Simulation summary

triclinic Na3Nb4O12 (P1) by r2SCAN meta-GGA (remark: the magnetic order is undecided) -> max. atomic moment 0.20 μB, saturation magnetic polarisation Js 0.05 T, magnitude of the spin polarisation of the Fermi-level density of states 89 %, E(lowest non-FM order) − E(FM) 1 meV per magnetic atom
monoclinic Bi4Mn3ScO12 (C2) by r2SCAN meta-GGA (remark: the magnetic order is undecided) -> max. atomic moment 3.29 μB, saturation magnetic polarisation Js 0.55 T, E(lowest non-FM order) − E(FM) 0.0 meV per magnetic atom
Sc3S4 (I4/mmm) by r2SCAN meta-GGA -> volume per atom 20 Å^3/atom
ilmenite-type TiSnO3 (R-3) by HSE06+D3 -> magnetic moment per atom 0.0 μB/atom
monoclinic MnVO4 (C2/c) by r2SCAN+U -> volume per atom 12 Å^3/atom
trigonal GeSiTe3 (P-31m), (10-13) surface plane by r2SCAN meta-GGA -> E_surf 0.1 J/m²
trirutile CoTa2O6 by r2SCAN+U -> calculated density 8.31 g cm⁻³, energy relative to the most stable decomposition products -42 meV atom⁻¹
cubic Sc4Rh7Ge6 (Im-3m) by phonons alone in r2SCAN, at 300 K -> r2SCAN electron mean free path at room temperature, including any spin-orbit correction 5.5 nm, resistivity due to electron-phonon scattering at room temperature 42.02 μΩ cm